{"compound": "elementary step SiHI₂* + * → SiI₂* + H* on Mo₃Si(110) with Si termination", "method": "rev-vdW-DF2", "remark": "this method missed its lab check", "forward activation barrier from the adsorbed reactant [eV]": 0.62}
{"compound": "decomposition of surface-bound CH₂C(CH₂)CH₂O to surface-bound CH₂C(CH)CH₂O and hydrogen adatom on Ru(101̄5)", "method": "RPBE//rev-vdW-DF2", "forward activation barrier from the adsorbed reactant [eV]": 1.03}
{"compound": "decomposition of surface-bound OC(O)CC(O)CF₂O to surface-bound CF₂C(O)CC(O)O and oxygen adatom on Cu(111)", "method": "optB88-vdW//rev-vdW-DF2", "remark": "the same calculation in rev-vdW-DF2 missed its lab check", "forward activation barrier from the adsorbed reactant [eV]": 1.30}
{"compound": "the reaction Mo(PF2)(PF3)2* → Mo(PF2)(PF3)* + PF3* on Mo(110)", "method": "RPBE//rev-vdW-DF2", "remark": "further bonds break past the saddle", "forward activation barrier from the adsorbed reactant [eV]": 0.54}
{"compound": "decomposition of surface-bound CH₂CHC to surface-bound CHCHC and hydrogen adatom on Rh(111)", "method": "r2SCAN+rVV10//rev-vdW-DF2", "remark": "the same calculation in rev-vdW-DF2 missed its lab check; the slab's lower magnetic state isn't used", "forward activation barrier from the adsorbed reactant [eV]": 0.49}
{"compound": "C₂H₅(ads) → CH₃(ads) + CH₂(ads) on NiSi(010) (Ni–Si termination, axis order b < a < c)", "method": "optB88-vdW//rev-vdW-DF2", "remark": "the same calculation in rev-vdW-DF2 missed its lab check", "forward activation barrier from the adsorbed reactant [eV]": 2.17}
{"compound": "SiHCH₃* → SiCH₃* + H* step on ruthenium/silicon-terminated CsCl-type RuSi(110)", "method": "rev-vdW-DF2", "remark": "this method missed its lab check", "forward activation barrier from the adsorbed reactant [eV]": 0.36}
{"compound": "CHNH₂(ads) → CNH₂(ads) + H(ads) on Si-terminated C54-phase TiSi₂(111)", "method": "r2SCAN+rVV10//rev-vdW-DF2", "remark": "the same calculation in rev-vdW-DF2 missed its lab check", "forward activation barrier from the adsorbed reactant [eV]": 0.92}
{"compound": "*CH₃CHCH → *CH₃CHC + *H on the Al/Co-terminated CoAl(110) facet", "method": "r2SCAN+rVV10//rev-vdW-DF2", "remark": "the same calculation in rev-vdW-DF2 missed its lab check; the slab's lower magnetic state isn't used", "forward activation barrier from the adsorbed reactant [eV]": 0.38}
{"compound": "elementary step Al(C₂H₅)₃Cl* + * → Al(C₂H₅)₃* + Cl* on Al₃Ti(110) with Al termination", "method": "r2SCAN+rVV10//rev-vdW-DF2", "remark": "the same calculation in rev-vdW-DF2 missed its lab check; only an estimate, as no saddle converged; a reactant or product has no intact minimum; further bonds break past the saddle", "forward activation barrier from the adsorbed reactant [eV]": 0.48}
{"compound": "elementary step cyclo[CH(O)CHCHCHCH]* → cyclo[CCHCH(O)CHCH]* + H* on the Ir(211) surface", "method": "optB88-vdW//rev-vdW-DF2", "remark": "the same calculation in rev-vdW-DF2 missed its lab check", "forward activation barrier from the adsorbed reactant [eV]": 1.06}
{"compound": "bond scission in MoO₂(NH)* to give MoO₂* and NH* on a β-Mo₂N(001) slab terminated by Mo and N atoms", "method": "RPBE//rev-vdW-DF2", "forward activation barrier from the adsorbed reactant [eV]": 1.04}
{"compound": "splitting of CH₃OH* into co-products CH₃* and OH* on the (0001) face of cobalt", "method": "rev-vdW-DF2", "remark": "this method missed its lab check; the path may rise further; a lower path, on which other bonds change too, may exist; only an estimate, as no saddle converged", "forward activation barrier from the adsorbed reactant [eV]": 0.87, "transition-state energy referenced to the vapour-phase reactant [eV]": 0.30}
{"compound": "surface reaction SiHBr(a) → SiBr(a) + H(a) on the Si termination of hexagonal MoSi₂(101̄1)", "method": "rev-vdW-DF2", "remark": "this method missed its lab check", "forward activation barrier from the adsorbed reactant [eV]": 0.05}
{"compound": "the reaction SiClOC(CH3)(CHC(CH3)(O))* → acac* + SiCl* on Si-terminated CoSi2(111)", "system": "acac: acetylacetonate", "method": "optB88-vdW//rev-vdW-DF2", "remark": "the same calculation in rev-vdW-DF2 missed its lab check", "forward activation barrier from the adsorbed reactant [eV]": 1.01}
{"compound": "reaction CH2C* → CH2* + C* on N-terminated ε-TaN(10-11)", "method": "RPBE//rev-vdW-DF2", "forward activation barrier from the adsorbed reactant [eV]": 2.09}
{"compound": "acetylacetonate transfer from adsorbed Al(N(CH₃)₂)(acac) to the Al/Sc-terminated Al₃Sc(111) surface leaving adsorbed Al(N(CH₃)₂)", "system": "acac: acetylacetonate", "method": "r2SCAN+rVV10//rev-vdW-DF2", "remark": "the same calculation in rev-vdW-DF2 missed its lab check; DFT didn't follow the whole path", "forward activation barrier from the adsorbed reactant [eV]": 1.09}
{"compound": "dissociation step *Al(CH₃)Cl₂ → *AlCl₂ + *CH₃ on the (110) facet of NiAl terminated by both Al and Ni", "method": "r2SCAN+rVV10//rev-vdW-DF2", "remark": "the same calculation in rev-vdW-DF2 missed its lab check", "forward activation barrier from the adsorbed reactant [eV]": 0.73, "transition-state energy referenced to the vapour-phase reactant [eV]": -0.96}